Computed values

Pb2Au3Ag3 [R3m, No. 160] by PBEsol -> average volume per atom 19.5 Å³/atom
HgZn2Sn [F-43m], at 3 GPa by PBEsol (remark: doubtful) -> mean density of states in a window of roughly ±0.2 eV centred on EF 0.362 states/eV per atom
Co2PAs [Pmc21] by PBEsol -> longest As–neighbour distance in the first coordination sphere 2.386 Å
CoNiSi4 [R-3m] by PBEsol -> ρ_calc 5.035 g cm⁻³, average nearest-neighbor distance 2.290 Å, unit cell dimension a 3.768 Å, lattice parameter c 18.50 Å, mean bond length between the Co site and its 8 nearest neighbours 2.292 Å